Computed values

[rev-vdW-DF2] Al(CH3)3I on Al-terminated D0₂₃-ZrAl3(110) (remark: an adsorbate has partly split): d(I_ads–Al_surf), shortest = 2.84 Å, longest intra-adsorbate Al-C bond length = 2.00 Å, Al–I bond length in the adsorbate = 3.07 Å